{"compound": "ZnGa2GeN4", "space_group": "I-42m", "method": "DFT (r2SCAN)", "ion-clamped dielectric constant (r²SCAN)": 5.59}
{"compound": "TiNb4MoAl2", "space_group": "P-4m2", "method": "DFT (r2SCAN)", "formation energy from the elements [eV atom⁻¹]": -0.2}
{"compound": "Pd3TeO6", "space_group": "C2/m", "system": "temperature: 300", "method": "DFT (r2SCAN)", "c-axis κ_lat at 300 K from first-principles Boltzmann transport (r²SCAN) [W/(m·K)]": 15.92}
{"compound": "intermetallic PdAgAu2", "space_group": "P4/mmm", "system": "spin-orbit: if heavy", "method": "the Boltzmann equation for a metal (r2SCAN, scaled by Ziman's formula, with PBEsol's spin-orbit correction)", "phonon-limited resistivity at 77 K from the Ziman formula (r2SCAN, including any spin-orbit correction) [uOhm cm]": 0.56}
{"compound": "iron aluminate (FeAl2O4)", "space_group": "I41/amd", "method": "PBEsol+U", "remark": "without LO-TO splitting", "highest Γ-point phonon frequency [cm⁻¹]": 756}
{"compound": "Tb2YN (terbium yttrium nitride)", "space_group": "P-3m1", "method": "DFT (r2SCAN)", "average volume per atom [Å³/atom]": 24}
{"compound": "Cu2In2O5", "space_group": "Pna21", "method": "r2SCAN+U with independent particles and r2SCAN+U's gap, at long wavelengths", "static birefringence Δn (IPA)": 0.137, "long-wavelength refractive index (IPA)": 2.22}
{"compound": "La3Al4O7", "space_group": "I4/mmm", "method": "DFT (r2SCAN)", "hyperbolic bandwidth [eV]": 0.26, "C* (CIE L*C*h)": 14, "lightness L*": 60, "redness (a*)": 2, "color coordinate b*": 14, "lowest of the three principal plasma energies [eV]": 0.74}
{"compound": "intermetallic YZrAl6", "space_group": "P4/mmm", "method": "DFT (r2SCAN)", "average volume per atom [Å³/atom]": 18}
{"compound": "K5InSe4 (potassium indium selenide)", "space_group": "Pbca", "system": "(111) surface plane", "method": "r2SCAN+rVV10", "remark": "perhaps lowered by a distortion", "E_surf [J/m2]": 0.2}
{"compound": "LuTh2H6 (lutetium thorium hydride)", "space_group": "I4/mmm", "method": "DFT (r2SCAN)", "average volume per atom [Å³/atom]": 13}
{"compound": "La2FeInO6 (lanthanum iron indium oxide)", "space_group": "C2/m", "method": "r2SCAN+U", "net magnetic moment μ [Bohr magnetons per atom]": 0.0}
{"compound": "Si2B3O6N", "space_group": "R32", "system": "wavelength: 1064", "method": "at 1064 nm, r2SCAN carried to HSE06's gap by Miller's rule", "largest effective nonlinear optical coefficient d_eff under phase matching at 1064 nm [pm/V]": 2.01, "NLO FOM d²/n³ (phase-matched, 1064 nm) [pm²/V²]": 0.89, "powder SHG coefficient at 1064 nm [pm/V]": 1.52, "maximum second-order NLO coefficient d with the second harmonic co-polarized with the 1064 nm pump [pm/V]": 2.20}
{"compound": "Hf4CN3", "space_group": "R-3m", "method": "DFT (r2SCAN)", "rigidity modulus [GPa]": 182, "Young modulus [GPa]": 445}
{"compound": "LiMgAlP2 (lithium magnesium aluminum phosphide)", "space_group": "I-4", "method": "DFT (r2SCAN)", "net magnetic moment μ [Bohr magnetons per atom]": 0.0}
{"compound": "CuCdMnPtO6", "space_group": "Pmma", "method": "r2SCAN+rVV10", "net magnetic moment μ [Bohr magnetons per atom]": 0.2}
{"compound": "ordered Ga0.2Al0.8P", "space_group": "Cmc21", "method": "hybrid DFT (HSE06)", "calculated minimum direct band gap [eV]": 2.89, "calculated electronic band gap Eg with SOC included [eV]": 2.51}
{"compound": "MgNi4P3 (magnesium nickel phosphide)", "space_group": "P4/mmm", "method": "DFT (r2SCAN)", "bulk elastic modulus [GPa]": 164}
{"compound": "KNi2CoO6 (potassium nickel cobalt oxide)", "space_group": "Cmcm", "system": "temperature: 300", "method": "r2SCAN+U", "phonon thermal conductivity κph in the direction where it is highest, from the Boltzmann equation with r2SCAN+U at 300 K [W/(m·K)]": 57.42, "directionally averaged isotopically pure lattice thermal conductivity κ_lat at 300 K from the Boltzmann transport equation with r²SCAN+U [W/(m·K)]": 38.99, "four-phonon contribution to the total scattering rate of heat-carrying phonons at 300 K (BTE, r2SCAN+U) [%]": 9.5, "mean free path at which the normalized cumulative κph reaches 0.5 at 300 K in r²SCAN+U BTE calculations [nm]": 42.5, "κph,a (300 K, r2SCAN+U BTE) [W/(m·K)]": 50.18, "b-axis lattice thermal conductivity κl at T = 300 K from Boltzmann transport theory at the r²SCAN+U level [W/(m·K)]": 57.42}
{"compound": "GeIrTe", "space_group": "P213", "system": "(100) surface plane", "method": "r2SCAN+rVV10", "E_surf [J/m2]": 0.9}
{"compound": "Ni3Ga5Ge (nickel gallium germanide)", "space_group": "P3m1", "method": "DFT (r2SCAN)", "average volume per atom [Å³/atom]": 15}
{"compound": "Ru2O3F", "space_group": "Amm2", "method": "SCAN", "formation energy from the elements [eV atom⁻¹]": -1.4}
{"compound": "Tb12P3Se10", "space_group": "R3", "method": "DFT (r2SCAN)", "rigidity modulus [GPa]": 48, "Young modulus [GPa]": 119}
{"compound": "MoH2", "space_group": "Fm-3m", "method": "DFT (r2SCAN)", "formation energy from the elements [eV atom⁻¹]": 0.1}